First-principles data

Crystal & Symmetry & Functional & ΔH_f [eV/atom] \\
\hline
CdSiH6 & R-3, #148 & RPA@r2SCAN & 0.26 \\